tungsten on the Ni sublattice at the Σ3 (111)[1-10] symmetric tilt grain boundary in NiAl with the CsCl structure, 1.76 solute atoms per nm² by LAK + Landauer transport (remark: the same calculation in r2SCAN missed its lab check on pure metals' clean boundaries; may not be converged) => solute contribution to the specific grain boundary resistance 0.404 fΩ m², area-specific resistance 1.12 fΩ m², ⟨R⟩, average electron reflection probability 54.7 %, ballistic Landauer conductance per unit area 0.4877 ×10¹⁵ S/m²